Calculated properties

According to PBEsol on r2SCAN+rVV10 geometries, a slab model of the monoclinic Hf0.5Zr0.5O2 (100) surface (P21/c, free-standing, 6 cation layers) (cations ordered in alternating Hf and Zr planes, 1 NH3 per surface, in-plane cell area 27 Å²) (remark: not checked against measurements) has an E_surf (mean of both faces, relative to the crystal and free NH3 at 0 K) of 0.81 J/m^2, an E_rel w.r.t. monoclinic P21/c bulk and NH3(g) at 0 K of 230.3 meV per cation and an average adsorption energy E_ads per NH3 molecule, referenced to the clean slab (negative if favourable) of -1.524 eV.

According to PBEsol on r2SCAN+rVV10 geometries, an unsupported (110) nanosheet comprising 4 cationic layers of orthorhombic Pbcn-ZrO2 (Miller indices referred to a 5.0 × 5.6 × 5.2 Å cell, 3 H2O adsorbed per 39 Å² surface cell on each side) (remark: the same calculation in r2SCAN+rVV10 missed its lab check; the Pbcn crystal isn't quite a minimum; it may have no barrier to the lower form; only metastable) has an E_surf (mean of both faces, relative to the crystal and free H2O at 0 K) of -0.39 J/m^2 and an average adsorption energy E_ads per H2O molecule, referenced to the clean slab (negative if favourable) of -1.395 eV.

According to r2SCAN+rVV10, a free-standing (001) film of 6 cation layers cut from monoclinic (P21/c) HfO2 (with 1 × (O added as a peroxide) on each face per 26 Å² cell) (remark: not checked against measurements) has an E_surf (mean of both faces, relative to the crystal and free O2 at 0 K) of 2.03 J/m^2, an E_rel w.r.t. monoclinic P21/c bulk and O2(g) at 0 K of 557.9 meV per cation, a ΔE per O added as peroxide (from bare film + O2, ΔE < 0 favourable) of 0.001 eV, an absolute vacuum-level difference between the two surfaces of 0.00 eV and a ΔIP vs. bare film (bulk VBM reference, mean of both surfaces) of 0.13 eV.